First-principles data

Task: estimate the PBE result for cubic PdSe₂ ((111) biaxial strain, ε = -1.5%).
Answer: unit cell dimension a 6.245 Å, D_calc 7.213 g cm⁻³, average nearest-neighbor distance 2.489 Å, minimum distance from Se to its nearest neighbors 2.426 Å, maximum first-shell Se–neighbour separation r_max 2.640 Å and εzz (z normal to the (111) plane) 1.772 %
In the lab, unstrained PdSe2 (distorted pyrite-type orthorhombic, Pbca) shows a density of 6.77 g/cm³.